Computed values

Within rev-vdW-DF2, cleavage of iodine from surface-bound SiIN(CH$_{3}$)$_{2}$, with SiN(CH$_{3}$)$_{2}$ and I both staying adsorbed, on Mo$_{3}$Si(110) terminated by silicon (remark: not checked against measurements) is found to have a reaction energy at infinite separation of the adsorbed species of -0.04 eV. the gas-phase protolysis WH2Cp2 + HCl → WH2CpCl + CpH was studied in r²SCAN-D4//ωB97X-D3(BJ) (remark: the same calculation in ωB97M-V missed its lab check on transition metals' reaction enthalpies), where its molar reaction enthalpy Δ$_{r}$H at T = 298 K equals 108.0 kJ mol⁻¹.